First-principles data

Compound, Case, Theory, Remark, Result
clean Ru(0001), "reaction Ru(tmm)(CO)3 → Ru(tmm)(CO)3* (between the inhibitors; Ru(tmm)(CO)3 = tricarbonyl(trimethylenemethane)ruthenium) at a full inhibitor layer of (tert-butyl)(dimethylamino)dimethylsilane (bound by SiMe2(tBu)(NMe2) → SiC8H20N* + ½ H2; 1.9 per nm²), 1.57 nm² cell", rev-vdW-DF2//r²SCAN+rVV10, "not checked against measurements; the inhibitors move aside, over an unknown barrier; the top may be a constrained point on the way into the layer", transition-state energy (relative to the separated reactants) 1.09 eV; activation barrier (from the adsorbed state) 1.63 eV
amorphous HfO₂ with 6.7 OH per 100 Å² of surface, "reaction [C3H7O]* + Hf(NMe2)4 → NMe2* + [C3H7O]Hf(NMe2)3 (Hf(NMe2)4 = tetrakis(dimethylamido)hafnium) at a full inhibitor layer of isopropanol (bound by iPrOH + OH* → C3H7O* + H2O; 5.0 per nm²), less one molecule per cell,, 1.19 nm² cell", ωB97M-V//r²SCAN+rVV10, not checked against measurements; an unconfirmed saddle; one patch of a glass that a learned potential made, transition-state energy (relative to the separated reactants) 1.85 eV; activation barrier (from the adsorbed state) 2.65 eV
(2×1)-reconstructed Si(100) with each dimer capped by one OH and one H (OH groups all on the same side of the row), "reaction Si-H* + MoCl5 → Si-Cl* + MoHCl4 at a full inhibitor layer of (dimethylamino)trimethylsilane (bound by SiMe3(NMe2) + H* → SiC3H9* + C2H7N; 3.4 per nm²), less one molecule per cell,, 1.18 nm² cell", HSE06-D3(BJ)//r²SCAN+rVV10, not checked against measurements; an unconfirmed saddle; its electronic state is in doubt, "transition-state energy (relative to the separated reactants) 0.34 eV; shift of the transition-state energy by the inhibitor (inhibited less uninhibited surface, each at its best site) 0.87 eV"
clean Cu(111), "reaction Ru(EtCp)2 → Ru(EtCp)* + EtCp* (Ru(EtCp)2 = bis(ethylcyclopentadienyl)ruthenium) at a full inhibitor layer of 1,2-ethanedithiol (bound by ethanedithiol → C2H5S2* + ½ H2; 6.1 per nm²), 1.48 nm² cell", rev-vdW-DF2//r²SCAN+rVV10, "not checked against measurements; a surface atom is drawn up, over an unknown barrier; from a constrained structure, not a true saddle", transition-state energy (relative to the separated reactants) 2.35 eV; activation barrier (from the adsorbed state) 3.00 eV
"disordered RuO2 layer on Ru(0001), with 3.8 OH per nm² (a model of ruthenium's native oxide)", "reaction Zr(NMe2)4 → C8H23N4Zr* + H* (by C-H scission; Zr(NMe2)4 = tetrakis(dimethylamido)zirconium), 1.57 nm² cell", optB88-vdW//r²SCAN+rVV10, r2SCAN+rVV10 missed its lab check on barriers; its electronic state is in doubt; one patch of a glass that a learned potential made, transition-state energy (relative to the separated reactants) -1.94 eV
amorphous SiO2 with 4.1 OH per nm², "reaction O-H* + RuCpEt(CO)2 → O-RuEt(CO)2* + CpH (RuCpEt(CO)2 = dicarbonyl(cyclopentadienyl)(ethyl)ruthenium) at a full inhibitor layer of acetic acid (bound by AcOH + OH* → C2H3O2* + H2O; 3.4 per nm²), less one molecule per cell,, 1.45 nm² cell", ωB97M-V//r²SCAN+rVV10, not checked against measurements; one patch of a glass that a learned potential made; the slab has a lower form, "transition-state energy (relative to the separated reactants) 1.14 eV; activation barrier (from the adsorbed state) 1.93 eV; shift of the transition-state energy by the inhibitor (inhibited less uninhibited surface, each at its best site) 0.55 eV; reaction energy (from the separated reactants to the adsorbed products) 0.29 eV; reaction energy (from the separated reactants to the separated products) 1.25 eV"
amorphous Si₃N₄ surface with 4.3 NH₂ nm⁻² and 4.3 NH nm⁻², "reaction N-H* + HfCl4 → N-HfCl3* + HCl at a full inhibitor layer of octylphosphonic acid (bound by OctPO3H2 + NH2* → PC8H18O3* + NH3; 4.3 per nm²), 1.16 nm² cell", ωB97M-V//r²SCAN+rVV10, "not checked against measurements; from a constrained structure, not a true saddle; its edge-sharing tetrahedra may be unusually reactive; one patch of a glass that a learned potential made; the slab has a lower form", "transition-state energy (relative to the separated reactants) 3.08 eV; activation barrier (from the adsorbed state) 3.63 eV; shift of the transition-state energy by the inhibitor (inhibited less uninhibited surface, each at its best site) 4.41 eV"
clean amorphous Al₂O₃, "reaction Ru(tmm)(CO)3 → Ru(tmm)(CO)2* + CO (Ru(tmm)(CO)3 = tricarbonyl(trimethylenemethane)ruthenium) at a full inhibitor layer of aniline (bound by aniline → C6H6N* + H*; 2.7 per nm²), less one molecule per cell,, 1.11 nm² cell", ωB97M-V//r²SCAN+rVV10, not checked against measurements; an unconfirmed saddle; one patch of a glass that a learned potential made, "transition-state energy (relative to the separated reactants) 0.83 eV; activation barrier (from the adsorbed state) 1.85 eV; shift of the transition-state energy by the inhibitor (inhibited less uninhibited surface, each at its best site) 1.00 eV"
clean (100)-oriented TiN surface, "reaction ZrCp(NMe2)3 → Zr(C5H5)(NMe2)2* + NMe2* (ZrCp(NMe2)3 = (cyclopentadienyl)tris(dimethylamido)zirconium) at a full inhibitor layer of butanethiol (bound by BuSH → C4H9S* + ½ H2; 5.6 per nm²), 1.78 nm² cell", r²SCAN+rVV10, "not checked against measurements; a surface atom is drawn up, over an unknown barrier; from a constrained structure, not a true saddle; its electronic state is in doubt; the inhibitors move aside, over an unknown barrier; the reference layer relaxed to a lower form", "transition-state energy (relative to the separated reactants) 5.31 eV; activation barrier (from the adsorbed state) 5.86 eV; shift of the transition-state energy by the inhibitor (inhibited less uninhibited surface, each at its best site) 6.95 eV"
bare W(110), "reaction [C4H9S]* + SiH(NMe2)3 → NMe2* + [C4H9S]SiH(NMe2)2 (SiH(NMe2)3 = tris(dimethylamino)silane) at a full inhibitor layer of butanethiol (bound by BuSH → C4H9S* + ½ H2; 6.1 per nm²), less one molecule per cell,, 1.48 nm² cell", r²SCAN+rVV10, "not checked against measurements; from a constrained structure, not a true saddle; the reference layer relaxed to a lower form", transition-state energy (relative to the separated reactants) 3.87 eV; activation barrier (from the adsorbed state) 4.40 eV
a-MoO₃ with 4.1 OH/nm² (Mo native oxide model), "reaction Ru(tmm)(CO)3 → Ru(tmm)(CO)2* + CO (Ru(tmm)(CO)3 = tricarbonyl(trimethylenemethane)ruthenium) at a full inhibitor layer of ethanol (bound by EtOH + OH* → C2H5O* + H2O; 3.4 per nm²), 1.46 nm² cell", r²SCAN+rVV10, "not checked against measurements; from a constrained structure, not a true saddle; one patch of a glass that a learned potential made", "transition-state energy (relative to the separated reactants) 1.09 eV; activation barrier (from the adsorbed state) 1.81 eV; shift of the transition-state energy by the inhibitor (inhibited less uninhibited surface, each at its best site) 0.30 eV"
clean Co(0001), "reaction MoCl5 → MoCl5* (between the inhibitors) at a full inhibitor layer of ethanol (bound by EtOH → C2H5O* + ½ H2; 5.4 per nm²), 1.47 nm² cell", rev-vdW-DF2//r²SCAN+rVV10, "not checked against measurements; the inhibitors move aside, over an unknown barrier; the top may be a constrained point on the way into the layer", transition-state energy (relative to the separated reactants) -0.96 eV